DFT results

We ran PBEsol on Zn4SO3 (P3m1) (remark: doubtful: the cell and its end members may not have kept one structure) and found that its mixing energy relative to ZnO and ZnS in the P63mc structure is 96.42 meV per atom.